CoAsS (Pmn2₁) was studied in r²SCAN, where its density of states within about 0.4 eV of the Fermi level equals 0.082 states/eV per atom. Within optB88-vdW, NbPd₂ (Immm) is found to have a density of states within about 0.4 eV of the Fermi level of 0.643 states/eV per atom. Within LDA, Hf₄NiGe (I422) is found to have a density of states within about 0.4 eV of the Fermi level of 1.086 states/eV per atom. Within HSE, a substitutional Br impurity at the O site in infinite-layer SrCuO₂ (1 in 16) is found to have a density of states within about 0.4 eV of the Fermi level of 0.131 states/eV per atom. A substitutional Ge impurity at the In site in Au₂Zn₂In (I4/mmm) (1 in 5) was studied in HSE, where its density of states within about 0.4 eV of the Fermi level equals 0.259 states/eV per atom. Within r²SCAN, a substitutional Rh impurity at the Ru site in rutile RuO₂ (1 in 8) is found to have a density of states within about 0.4 eV of the Fermi level of 0.541 states/eV per atom. Y₆InTe₅ (C2/m) was studied in MS-PBEl, where its density of states within about 0.4 eV of the Fermi level equals 0.414 states/eV per atom. Within r2SCAN+SOC, TaRu₅Al₄ (P-1) is found to have a density of states within about 0.4 eV of the Fermi level of 0.577 states/eV per atom. A neutral Fe-site vacancy in InCuFe₂Se₄ (I-42m) (32-atom cell) was studied in GGA-PBEsol (remark: doubtful: the moment doesn't fit the electron count, so bands are partly filled on this k-mesh), where its density of states within about 0.4 eV of the Fermi level equals 0.631 states/eV per atom, its spin polarisation near the Fermi level equals -6.70 %, its net spin moment of the cell equals 4.319 μB and its largest spin moment on one atom equals 3.099 μB. A neutral N-site vacancy in V₂ZnN (R-3m) (28-atom cell) was studied in OFR2, where its density of states within about 0.4 eV of the Fermi level equals 0.664 states/eV per atom. Within AM05, LaGe₃ (R-3m) is found to have a density of states within about 0.4 eV of the Fermi level of 0.483 states/eV per atom. Within r²SCAN, a neutral Zn-site vacancy in WFe₄Zn (F-43m) (24-atom cell) is found to have a density of states within about 0.4 eV of the Fermi level of 0.606 states/eV per atom, a spin polarisation near the Fermi level of 12.93 %, a net spin moment of the cell of 29.7 μB and a largest spin moment on one atom of 2.336 μB.